DFT results

- Sb2S2Te, two-dimensional structure, two layers, turned 180°, S over S: TASK theoretical smallest direct gap 1.631 eV